Simulation summary

The (110) surface plane of cubic Pd3Cu5 (Im-3m, cubic) was studied in r2SCAN meta-GGA, where its surface energy equals 1.59 J/m2.

The (100) surface plane of tetragonal V3Ru4Si (P4/mmm, tetragonal) was studied in r2SCAN meta-GGA, where its surface energy equals 2.54 J/m2.

Within r2SCAN meta-GGA, the (112) surface plane of T2-phase Ta5GeB2 is found to have a surface energy of 3.17 J/m2.

Within r2SCAN meta-GGA, the (101) surface plane of monoclinic MoMnAs2 (P21/m, monoclinic) is found to have a surface energy of 0.86 J/m2.

The (10-11) surface plane of hexagonal Na2S (P63/mmc, hexagonal) was studied in r2SCAN meta-GGA (remark: perhaps lowered by a distortion), where its surface energy equals 0.35 J/m2.

Within r2SCAN meta-GGA, the (20-1) surface plane of monoclinic Ti2Si2O7 (C2/m, monoclinic) is found to have a surface energy of 1.10 J/m2.

The (210) surface plane of orthorhombic NbPtGe (Pnma, orthorhombic) was studied in r2SCAN meta-GGA, where its surface energy equals 1.46 J/m2.

Within DFT (PBEsol), the (001) surface plane of orthorhombic La3Ni2Ge2 (Immm, orthorhombic) (spin-paired calculation) is found to have a surface energy of 0.59 J/m2.

Within r2SCAN meta-GGA, the (100) surface plane of cubic MnCu3 (Pm-3m, cubic) is found to have a surface energy of 1.57 J/m2.

Within r2SCAN meta-GGA, the (111) surface plane of fcc Fe23B6 is found to have a surface energy of 2.40 J/m2.

The (111) surface of YTh2Si2 (P4/mbm) was studied in r2SCAN meta-GGA, where its surface energy equals 1.41 J/m2.

The (221) surface of YIn2Sn (P4/mmm) was studied in r²SCAN+rVV10, where its surface energy equals 0.86 J/m2.

The (210) surface plane of antiperovskite Ca3SbN was studied in r²SCAN+rVV10, where its surface energy equals 1.25 J/m2.

Within r2SCAN meta-GGA, the (110) surface plane of L21 Fe2TiGa is found to have a surface energy of 1.79 J/m2.

The (101) surface plane of tetragonal K2Na4Be2O5 (P42/mnm, tetragonal) was studied in r2SCAN meta-GGA, where its surface energy equals 0.65 J/m2.

The (100) surface of AgTa2F12 (P-1) was studied in r²SCAN+rVV10, where its surface energy equals 0.22 J/m2.